Calculated properties

compound & space group & theory & remark & result \\
\hline
NaCuIn2O4 & P-3m1 & DFT-r2SCAN & - & computed Kane energy of the transition across the least direct gap 0.00 eV \\
BaVO3F & Pnma & DFT-r2SCAN & with a line 83% as strong at 272 cm⁻¹ & strongest Raman line between 120 and 400 cm⁻¹ 140 cm⁻¹ \\
Ti4O2N3F3 & P1 & DFT-HSE06 & - & computed band gap 2.9 eV \\
CaCd2P2 & P-3m1 & DFT-r2SCAN & without LO-TO splitting & highest zone-center phonon 256 cm-1 \\